Compound  Space group  Method  Result
MgZr6Bi2  P-62m, hexagonal  r2SCAN meta-GGA  ε2^inter(0.5 eV) 28; ε2^inter(0.75 eV) 29; ε2^inter(1 eV) 28; ε2^inter(1.25 eV) 32; ε2^inter(1.5 eV) 28; ε2^inter(2 eV) 20
Sc2CuAl3  Pmm2, orthorhombic  r2SCAN meta-GGA  ε2^inter(3 eV) 12; ε2^inter(5 eV) 11
Sc4AsTe3  Cmmm, orthorhombic  r2SCAN meta-GGA  ε2^inter(0.5 eV) 21; ε2^inter(0.75 eV) 17; ε2^inter(1 eV) 17; ε2^inter(1.25 eV) 10; ε2^inter(1.5 eV) 6.7; ε2^inter(2 eV) 6.1
Ni6CuAl  P4/mmm, tetragonal  r2SCAN meta-GGA  ε2^inter(3 eV) 9.6; ε2^inter(5 eV) 6.9
cubic Laves phase PrPt2  -  r2SCAN meta-GGA  ε2^inter(3 eV) 15; ε2^inter(5 eV) 8.5
ScTiCu4GaAl  P4/mmm  r2SCAN meta-GGA  ε2^inter(0.5 eV) 31; ε2^inter(0.75 eV) 21; ε2^inter(1 eV) 17; ε2^inter(1.25 eV) 24; ε2^inter(1.5 eV) 22; ε2^inter(2 eV) 12
Y2FePtC  P4/mmm, tetragonal  r2SCAN meta-GGA  ε2^inter(0.5 eV) 43; ε2^inter(0.75 eV) 22; ε2^inter(1 eV) 21; ε2^inter(1.25 eV) 17; ε2^inter(1.5 eV) 17; ε2^inter(2 eV) 16
AuGa  I4/mcm, tetragonal  r2SCAN meta-GGA  ε2^inter(3 eV) 12; ε2^inter(5 eV) 4.2
Ir4Ga3Al  P4/mmm, tetragonal  r2SCAN meta-GGA  ε2^inter(0.5 eV) 32; ε2^inter(0.75 eV) 28; ε2^inter(1 eV) 30; ε2^inter(1.25 eV) 25; ε2^inter(1.5 eV) 21; ε2^inter(2 eV) 16
Au2Al  Pnma  r2SCAN meta-GGA  ε2^inter(3 eV) 8.4; ε2^inter(5 eV) 3.9
Y3IrPtIn3  P-6, hexagonal  r2SCAN meta-GGA  ε2^inter(3 eV) 12; ε2^inter(5 eV) 6.7
Ta6Ru5Pd  Immm, orthorhombic  r2SCAN meta-GGA  ε2^inter(3 eV) 23; ε2^inter(5 eV) 14
Au3Ge2Bi2  C2/m, monoclinic  r2SCAN+rVV10  ε2^inter(3 eV) 13; ε2^inter(5 eV) 5.5
Sc2MnGe2  P4/mbm, tetragonal  r2SCAN meta-GGA  ε2^inter(0.5 eV) 45; ε2^inter(0.75 eV) 31; ε2^inter(1 eV) 24; ε2^inter(1.25 eV) 23; ε2^inter(1.5 eV) 16; ε2^inter(2 eV) 12
Sr2Mg15In2  R-3m  r2SCAN meta-GGA  ε2^inter(3 eV) 5.2; ε2^inter(5 eV) 1.2
RuPt2Al3  P4/mmm, tetragonal  r2SCAN meta-GGA  ε2^inter(0.5 eV) 48; ε2^inter(0.75 eV) 21; ε2^inter(1 eV) 19; ε2^inter(1.25 eV) 22; ε2^inter(1.5 eV) 17; ε2^inter(2 eV) 15
La2CuZn4Ga3  P-4m2  r2SCAN meta-GGA  ε2^inter(0.5 eV) 79; ε2^inter(0.75 eV) 38; ε2^inter(1 eV) 27; ε2^inter(1.25 eV) 23; ε2^inter(1.5 eV) 20; ε2^inter(2 eV) 19
PrIr2B2  Fddd, orthorhombic  r2SCAN meta-GGA  ε2^inter(0.5 eV) 50; ε2^inter(0.75 eV) 23; ε2^inter(1 eV) 14; ε2^inter(1.25 eV) 9.6; ε2^inter(1.5 eV) 9.9; ε2^inter(2 eV) 11
Y5RuRh4  P4/mmm, tetragonal  r2SCAN meta-GGA  ε2^inter(3 eV) 9.5; ε2^inter(5 eV) 9.7
Dy2Al  Pnma, orthorhombic  r2SCAN meta-GGA  ε2^inter(3 eV) 14; ε2^inter(5 eV) 5.1
TaIrZn2  Pmmn  r2SCAN meta-GGA  ε2^inter(0.5 eV) 24; ε2^inter(0.75 eV) 24; ε2^inter(1 eV) 22; ε2^inter(1.25 eV) 20; ε2^inter(1.5 eV) 23; ε2^inter(2 eV) 22
ScMg4Ga5  P4/mmm, tetragonal  r2SCAN meta-GGA  ε2^inter(0.5 eV) 146; ε2^inter(0.75 eV) 98; ε2^inter(1 eV) 62; ε2^inter(1.25 eV) 37; ε2^inter(1.5 eV) 24; ε2^inter(2 eV) 16
Heusler LiAg2In  Fm-3m  r2SCAN meta-GGA  ε2^inter(0.5 eV) 17; ε2^inter(0.75 eV) 26; ε2^inter(1 eV) 13; ε2^inter(1.25 eV) 5.2; ε2^inter(1.5 eV) 2.8; ε2^inter(2 eV) 1.5
Ba5In5Si  P-6m2, hexagonal  r2SCAN meta-GGA  ε2^inter(0.5 eV) 21; ε2^inter(0.75 eV) 23; ε2^inter(1 eV) 25; ε2^inter(1.25 eV) 29; ε2^inter(1.5 eV) 22; ε2^inter(2 eV) 20